formula & method & remark & result \\
\hline
amorphous Sb25Ge7Se68 & r2SCAN with HSE06's shift & a learned potential made the glass; this method failed a lab check: Tauc gap, between like materials & theoretical Tauc-plot optical bandgap 1.41 eV \\
amorphous Sb36As25Se25Te14 & r2SCAN with HSE06's shift & a learned potential made the glass; this method failed a lab check: Tauc gap, between like materials & theoretical Tauc-plot optical bandgap 0.706 eV \\
amorphous Si21Te79 & r2SCAN with HSE06's shift & a learned potential made the glass; this method failed a lab check: Tauc gap, between like materials & theoretical Tauc-plot optical bandgap 0.889 eV \\
amorphous Ge50Te27S23 & r2SCAN with HSE06's shift & a learned potential made the glass; this method failed a lab check: Tauc gap, between like materials & theoretical Tauc-plot optical bandgap 0.419 eV \\
amorphous Sb36Ge22S31Se11 & r2SCAN with HSE06's shift & a learned potential made the glass; this method failed a lab check: Tauc gap, between like materials & theoretical Tauc-plot optical bandgap 0.722 eV \\
amorphous Si0.57Al0.27Y0.16O0.987N0.532 & r2SCAN with HSE06's shift & a learned potential made the glass & theoretical Tauc-plot optical bandgap 5.01 eV; refractive index n at λ = 633 nm 1.830 \\
amorphous Si0.51Ca0.49O0.989N0.347 & r2SCAN with HSE06's shift & a learned potential made the glass & theoretical Tauc-plot optical bandgap 5.19 eV; refractive index n at λ = 633 nm 1.764 \\
amorphous 71.8SiO2-28.2B2O3 (mol%) & r2SCAN with HSE06's shift & a learned potential made the glass & theoretical Tauc-plot optical bandgap 8.10 eV; refractive index n at λ = 633 nm 1.471 \\
amorphous Ge18Sb15Ga10Te57 & r2SCAN with HSE06's shift & a learned potential made the glass; this method failed a lab check: Tauc gap, between like materials & theoretical Tauc-plot optical bandgap 0.722 eV \\
amorphous 93.6SiO2-6.4B2O3 (mol%) & r2SCAN with HSE06's shift & a learned potential made the glass & theoretical Tauc-plot optical bandgap 8.32 eV; refractive index n at λ = 633 nm 1.445 \\
amorphous La75Ti25 oxide & r2SCAN with HSE06's shift & a learned potential made the glass & theoretical Tauc-plot optical bandgap 4.72 eV; refractive index n at λ = 633 nm 2.105 \\
amorphous Zr0.95La0.05O1.436N0.359 & r2SCAN with HSE06's shift & a learned potential made the glass & theoretical Tauc-plot optical bandgap 3.70 eV; refractive index n at λ = 633 nm 2.352 \\
amorphous 72.9SiO2-10.5B2O3-16.6ZrO2 (mol%) & r2SCAN with HSE06's shift & a learned potential made the glass & theoretical Tauc-plot optical bandgap 5.87 eV; refractive index n at λ = 633 nm 1.581 \\
amorphous Si5Se50S45 & r2SCAN with HSE06's shift & a learned potential made the glass; this method failed a lab check: Tauc gap, between like materials & theoretical Tauc-plot optical bandgap 1.75 eV \\
amorphous Si0.41Ca0.25B0.19Al0.15O1.354N0.15 & r2SCAN with HSE06's shift & a learned potential made the glass & theoretical Tauc-plot optical bandgap 5.89 eV; refractive index n at λ = 633 nm 1.610 \\
amorphous Sb60Si10S30 & r2SCAN with HSE06's shift & a learned potential made the glass; this method failed a lab check: Tauc gap, between like materials & theoretical Tauc-plot optical bandgap 0.299 eV \\